Calculated properties

Calculations on Zn4Sn2TeSe5 (C2/m) with r2SCAN meta-GGA yield an average of the 6 shortest interatomic distances from the Zn site of 2.748 angstrom.

With r2SCAN meta-GGA, we obtain for BaZn2Pb3S6 (C2/m) an average of the 6 shortest interatomic distances from the Zn site of 2.740 angstrom.

With r2SCAN meta-GGA, we obtain for ordered ZnS0.25Te0.75 (C2/m) an average of the 6 shortest interatomic distances from the Zn site of 2.811 angstrom.

With DFT (PBEsol), we obtain for ZnY4Se7 (Cm) an average of the 6 shortest interatomic distances from the Zn site of 2.664 angstrom.

With r2SCAN+D3(BJ), we obtain for ZnThBr6 (C2/m) an average of the 6 shortest interatomic distances from the Zn site of 2.634 angstrom.

With HSE06 hybrid DFT, we obtain for beta-Zn2P2O7 (C2/m) an average of the 6 shortest interatomic distances from the Zn site of 2.143 angstrom.

Calculations on Pb2ZnSn3Se6 (C2/m) with r2SCAN meta-GGA yield an average of the 6 shortest interatomic distances from the Zn site of 2.818 angstrom.

With DFT (PBEsol), we obtain for SrCaZnS3 (C2/c) an average of the 6 shortest interatomic distances from the Zn site of 2.683 angstrom.

Calculations on Zn6S5Se (C2/m) with r2SCAN meta-GGA yield an average of the 6 shortest interatomic distances from the Zn site of 2.554 angstrom.